[DFT (r2SCAN)] AgFeS2 (I-42d): spacing between the uppermost valence band and the next one of like spin = 0.02 eV
[r2SCAN+rVV10] tetragonal Sn2HgMgP4 (No. 82): principal EFG component Vzz at the Mg site = 0.42 ×10²¹ V/m², η of the EFG at Mg = 0.00, magnitude of e²qQ/h at the Mg site = 2.00 MHz, highest-frequency Mg NQR line = 0.600 MHz, principal EFG component Vzz at the P site = -7.26 ×10²¹ V/m², η of the EFG at P = 0.56
[r2SCAN+rVV10] monoclinic Bi4Rh2Sr3 (No. 12): D(EF) with spin-orbit interaction = 0.48 per eV per atom
[DFT (r2SCAN)] monoclinic Cu9Ti (No. 12): occupation n_3d per Ti atom = 3.1, barycentre of the filled part of the Ti 3d band referenced to the Fermi energy = -2.29 eV, occupation n_3d per Cu atom = 9.8, barycentre of the filled part of the Cu 3d band referenced to the Fermi energy = -3.18 eV
[DFT (r2SCAN)] CdHfGeO5 (C2/c): calculated minimum vertical band gap in the presence of SOC = 3.15 eV
[DFT (r2SCAN)] ZrNb3O6 (R-3): B0 = 147 GPa
[DFT (r2SCAN)] Ba2MgPd4Ge3 (P-4m2): average volume per atom = 21.4 A^3/atom
[DFT (r2SCAN)] monoclinic NpSrNa2O4 (No. 10): on-site magnetic moment m_Np = 2.56 μ_B
[DFT (r2SCAN)] monoclinic Zn2Pd2Mg2Sc (No. 12): unscreened Drude plasma energy = 6.03 eV, lowest principal unscreened plasma frequency = 5.72 eV, energy of the lowest-lying plasmon = 11.63 eV, LSPR quality factor −ε′/ε″ (λ = 633 nm) = 0.72, total solar absorptance of an opaque surface = 33 %, visible transmittance T_vis at a film thickness of 10 nm = 26 %
[DFT (r2SCAN)] tetragonal RuCo2Mo (No. 123): ⟨q_Bader⟩(Mo) = 0.72 e, ⟨q_Bader⟩(Co) = -0.12 e, ⟨q_Bader⟩(Ru) = -0.48 e
[DFT (r2SCAN)] orthorhombic PtNi3 (No. 65): D(EF) with spin-orbit interaction = 1.22 per eV per atom, SOC-corrected cohesive energy = 4.78 eV/atom
[DFT (r2SCAN)] ZrVZn4 (F-43m): optical reflectivity R at 450 nm = 57 %, optical reflectivity R at 550 nm = 57 %, optical reflectivity R at 633 nm = 60 %, optical reflectivity R at 650 nm = 60 %